Simulation summary

Q: What does PBEsol give for a Fe2B(100) slab in I4/mcm, no. 140 (slab thickness = 7.5 Å)?
A: The total magnetic moment per atom is 1.26 Bohr magnetons per atom.

Q: What does r2SCAN give for a neutral Au-on-Pd antisite (next to 2 Au and 10 Pd) in Pd8Au in I4/mmm (27-atom cell)?
A: The DOS within ~0.4 eV of EF is 1.548 states/eV per atom.

Task: estimate the PBEsol result for WPt2 in P6/mmm.
Answer: volume 15.2 A^3/atom

Q: What does rev-vdW-DF2 give for a free-standing 2D crystal of HfTiPt2Se8 in C2, no. 5 (2-layer) (remark: doubtful: the k-points may have missed a band edge, or a crossing of bands)?
A: The conduction band minimum below the vacuum level is 5.00 eV.